Computed values

At the PBEsol level, rhombohedral Ga₃Al₂P₄Bi (R3m) shows an elastic stiffness coefficient c33 of 127.6 GPa, an elastic stiffness coefficient c44 of 24.68 GPa, a Hill-averaged Poisson ratio of 0.309, a speed of sound (longitudinal, polycrystalline) of 4.974 km s⁻¹, a polycrystalline transverse sound velocity of 2.615 km s⁻¹ and a θ_D^el of 309.9 K.
According to PBEsol, tetragonal Zr₅TaSi₄ (P4/m) has an elastic stiffness coefficient c33 of 216.1 GPa, an elastic stiffness coefficient c44 of 121.2 GPa, a Hill-averaged Poisson ratio of 0.226, a speed of sound (longitudinal, polycrystalline) of 6.436 km s⁻¹, a polycrystalline transverse sound velocity of 3.828 km s⁻¹ and a θ_D^el of 484.1 K.
According to optB88-vdW, trigonal HfZrSe₂Te₂ (P3m1) has an elastic stiffness coefficient c33 of 35.50 GPa, an elastic stiffness coefficient c44 of 8.94 GPa and a Hill-averaged Poisson ratio of 0.248.
At the PBEsol level, trigonal B₃As₂Sb (P3m1) shows an elastic stiffness coefficient c33 of 303.9 GPa, an elastic stiffness coefficient c44 of 97.66 GPa, a Hill-averaged Poisson ratio of 0.166, an empirical Vickers hardness estimate of 16.25 GPa, a speed of sound (longitudinal, polycrystalline) of 6.939 km s⁻¹ and a polycrystalline transverse sound velocity of 4.389 km s⁻¹.
According to PBEsol, Mg4IrCuIn2 (P-6m2) has an elastic stiffness coefficient c33 of 114.9 GPa, an elastic stiffness coefficient c44 of 31.73 GPa, a Hill-averaged Poisson ratio of 0.316, a speed of sound (longitudinal, polycrystalline) of 4.333 km s⁻¹, a polycrystalline transverse sound velocity of 2.248 km s⁻¹ and a θ_D^el of 280.2 K.
According to PBEsol, trigonal HgCuSe₂ (P3m1) has an elastic stiffness coefficient c33 of 117.4 GPa, an elastic stiffness coefficient c44 of 10.88 GPa, a Hill-averaged Poisson ratio of 0.400, a speed of sound (longitudinal, polycrystalline) of 3.270 km s⁻¹, a polycrystalline transverse sound velocity of 1.338 km s⁻¹ and a θ_D^el of 157.1 K.
According to PBEsol, hexagonal Ti₄In₃ (P6/mmm) has an elastic stiffness coefficient c33 of 211.4 GPa, an elastic stiffness coefficient c44 of 72.81 GPa, a Hill-averaged Poisson ratio of 0.222, a speed of sound (longitudinal, polycrystalline) of 5.493 km s⁻¹, a polycrystalline transverse sound velocity of 3.284 km s⁻¹ and a θ_D^el of 408.7 K.
According to PBEsol, In3AsSb2 (P3m1) has an elastic stiffness coefficient c33 of 85.60 GPa, an elastic stiffness coefficient c44 of 19.44 GPa, a Hill-averaged Poisson ratio of 0.297, an empirical Vickers hardness estimate of 3.279 GPa, a speed of sound (longitudinal, polycrystalline) of 3.649 km s⁻¹ and a polycrystalline transverse sound velocity of 1.961 km s⁻¹.